Calculated properties

crystal & space group & method & smallest cell that fits AlN(0001) within 2% [Å²] & strain at the best simple match to AlN(0001) [%] \\
\hline
Nb$_3$GaC & Cmcm, #63 & r²SCAN & 234 & 11.7 \\
Ta$_2$CoSi$_2$ & C2/m, #12 & r²SCAN & 125 & 15.5 \\